isolated slab with 6 metal-atom layers built from bulk ferroelectric Pca21 ZrO2 in the (001) orientation, polar direction c, strained +3% along both in-plane directions, no surface passivation, sides designated by the polarization of the bulk-truncated slab by LDA on r2SCAN+rVV10 geometries (remark: not checked against measurements; the film left that phase as it relaxed, and what it became depends on the search) => (E_slab − N·E_bulk)/(2A), with E_bulk at the same strain as the slab 1.314 J/m², relative energy (unstrained monoclinic P21/c bulk taken as zero) 554.6 meV per cation, difference in vacuum energy level, positively poled face minus negatively poled face -0.01 eV
a free-standing (010) film of 2 cation layers cut from polar orthorhombic (Pca21) HfO2, polar axis c, in-plane lattice relaxed, with areas as cut, bare by one-shot HSE06 on r2SCAN+rVV10 orbitals and geometries (remark: not checked against measurements; the film left that phase as it relaxed, and what it became depends on the search) => surface excess energy per unit area relative to the parent crystal, averaged over both sides 1.673 J/m², energy measured from that of the bulk P21/c monoclinic structure 1446.3 meV per cation
isolated slab with 4 metal-atom layers built from bulk ferroelectric Pca21 Hf0.5Zr0.5O2 in the (001) orientation, polar axis: c, cation order: alternating Hf/Zr planes, in-plane lattice: relaxed, areas: as cut, adsorbates: none, face labels: by as-cut polarization by r2SCAN on r2SCAN+rVV10 geometries (remark: not checked against measurements; the film left that phase as it relaxed, and what it became depends on the search) => surface excess energy per unit area relative to the parent crystal, averaged over both sides 0.953 J/m², energy measured from that of the bulk P21/c monoclinic structure 448.5 meV per cation, difference in vacuum energy level, positively poled face minus negatively poled face 0.00 eV